formula & symmetry & system & theory & remark & result \\
\hline
hydroxylated α-cristobalite SiO$_2$(101) (single silanols, 4.9 OH/nm²) & - & surface O atom (bonded to H, and to Si of the adsorbate; accepting an H bond from O, donating an H bond to O; 0.9 Å above the adsorbate-free surface's top heavy atom) beside reacted SiH2 (turned into H3OSi (with OH from the slab, on Si)), areal coverage of 0.61 per square nanometer & r2SCAN on r2SCAN+rVV10 geometries & other products may be lower & Q$_{Bader}$ of O (ground state) -1.48 e; O Bader charge (core-hole state, incl. hole charge) -0.88 e \\
amorphous Al$_2$O$_3$ surface at a coverage of 7.2 OH per nm² & - & surface O atom (bonded to 3 Al; 3.8 Å below the adsorbate-free surface's top heavy atom) beside reacted ZnEt2 (split into C2H5Zn (on O) and C2H5 (on Al)), areal coverage of 0.45 per square nanometer & r2SCAN on r2SCAN+rVV10 geometries & one small patch, and a learned potential made the glass; the surface is metastable, as it has a lower form; other products may be lower & Q$_{Bader}$ of O (ground state) -1.66 e; O Bader charge (core-hole state, incl. hole charge) -0.94 e \\
monoclinic hafnium dioxide & P2$_1$/c & C–Si defect pair (C$_{O}$–Si$_{Hf}$), O site (4 × Hf, 2.14–2.25 Å), q = -2 & r²SCAN & - & q$_{Bader}$(O) for one atom 2.1 Å from the defect center -1.47 e; q$_{Bader}$(O) for one atom 2.3 Å from the defect center -1.49 e; q$_{Bader}$(O) for one atom 2.6 Å from the defect center (lower of 2 distinct values at this distance) -1.45 e; net Bader charge of one oxygen atom located 2.6 Å from the center of the defect, for the higher-valued of 2 kinds of site there -1.29 e; q$_{Bader}$(O) for one atom 2.7 Å from the defect center -1.30 e; q$_{Bader}$(Hf) for one atom 2.8 Å from the defect center 2.52 e \\
(0001) face of wurtzite-structure ZnO after hydroxylation, carrying 5.6 OH bridges per nm² & - & surface O atom (bonded to Zn, and to Zr of the adsorbate; accepting an H bond from O; 0.5 Å above the adsorbate-free surface's top heavy atom) beside the adsorbed product of the step O-H* + Zr(NMe2)4 → O-Zr(NMe2)3* + HNMe2, areal coverage of 0.92 per square nanometer & r2SCAN on r2SCAN+rVV10 geometries & the slab has an unscreened polarization field; the product may have lower forms & Q$_{Bader}$ of O (ground state) -1.22 e; O Bader charge (core-hole state, incl. hole charge) -0.76 e \\
monoclinic zirconium oxide & P2$_1$/c & F on the O site, O site (3 × Zr, 2.05–2.16 Å), q = +1 & r²SCAN & - & mean Bader charge on 2 O atoms at 2.9 Å from the defect centre -1.35 e; q$_{Bader}$(O) for one atom 3.0 Å from the defect center -1.36 e; q$_{Bader}$(O) for one atom 3.3 Å from the defect center -1.36 e; q$_{Bader}$(O) for one atom 3.6 Å from the defect center -1.35 e; q$_{Bader}$(Zr) for one atom 3.7 Å from the defect center 2.66 e; q$_{Bader}$(O) for one atom 4.0 Å from the defect center -1.34 e \\
Ru(0001) surface with a 1/4 ML p(2×2) oxygen adlayer in hcp hollow sites & - & surface O atom (bonded to 3 Ru, and to Ta of the adsorbate; 0.1 Å above the adsorbate-free surface's top heavy atom) beside intact adsorbed TaCl5, areal coverage of 0.99 per square nanometer & r2SCAN on r2SCAN+rVV10 geometries & - & Q$_{Bader}$ of O (ground state) -1.03 e; O Bader charge (core-hole state, incl. hole charge) -0.73 e \\
IGZO & P2/m & Sn–Zn defect pair (Sn$_{Ga}$–Zn$_{Ga}$), ordered rows of gallium and zinc, defect charge 0 & r²SCAN & - & q$_{Bader}$(O) for one atom 1.3 Å from the defect center -1.29 e; q$_{Bader}$(O) for one atom 1.5 Å from the defect center -1.29 e; q$_{Bader}$(Zn) for one atom 1.6 Å from the defect center 1.33 e; mean Bader charge on 2 O atoms at 2.7 Å from the defect centre -1.29 e; mean Bader charge on 2 O atoms at 2.8 Å from the defect centre -1.30 e; mean Bader charge on 4 Zn atoms at 2.9 Å from the defect centre 1.33 e \\
ordered Hf$_{0.5}$Zr$_{0.5}$O$_2$ & Pc & N on the O site, polar orthorhombic, layer-by-layer Hf/Zr ordering on (001), defect charge +1, O site (nearest neighbors: 2 Hf at 2.04–2.13 Å, 1 Zr at 2.17 Å) & r²SCAN & - & mean Bader charge on 2 O atoms at 4.0 Å from the defect centre -1.34 e; q$_{Bader}$(O) for one atom 4.3 Å from the defect center -1.33 e; q$_{Bader}$(O) for one atom 4.8 Å from the defect center -1.33 e \\
Mo(110) with one threefold-site O atom per two top-layer Mo atoms (2×1 periodicity) & - & O atom (in C2H5O; bonded to C, and to 3 Mo of the surface) of reacted Si(OEt)4 (split into C6H15O3Si (on Mo and O) and C2H5O (on Mo)), areal coverage of 0.89 per square nanometer & r2SCAN on r2SCAN+rVV10 geometries & other products may be lower & Q$_{Bader}$ of O (ground state) -1.15 e; O Bader charge (core-hole state, incl. hole charge) -0.74 e; gain in QTAIM electron population of the adsorbate due to the core hole (exaggerates the charge transfer) 0.50 \\
rutile (titania) & - & H interstitial, charge state +1 & r²SCAN & - & mean Bader charge on 2 O atoms at 5.0 Å from the defect centre -1.17 e \\
OH/H-terminated Si(100)-(2×1) (one of each per dimer, all OH on the same side of the dimer row) & - & O atom (bonded to 2 Si of the surface) of reacted RuO4 (split into O2Ru (on Si) and 2 × O (on Si)), areal coverage of 0.85 per square nanometer & r2SCAN on r2SCAN+rVV10 geometries & other products may be lower & Q$_{Bader}$ of O (ground state) -1.64 e; O Bader charge (core-hole state, incl. hole charge) -0.98 e; gain in QTAIM electron population of the adsorbate due to the core hole (exaggerates the charge transfer) 0.38 \\
rock-salt magnesia & - & Al–H defect pair (Al$_{Mg}$–H$_{i}$), charge state 0 & r²SCAN & - & mean Bader charge on 2 O atoms at 3.4 Å from the defect centre -1.65 e; q$_{Bader}$(Mg) for one atom 3.5 Å from the defect center 1.68 e; q$_{Bader}$(O) for one atom 3.6 Å from the defect center -1.69 e; q$_{Bader}$(Mg) for one atom 4.5 Å from the defect center 1.66 e; q$_{Bader}$(Mg) for one atom 5.1 Å from the defect center 1.66 e \\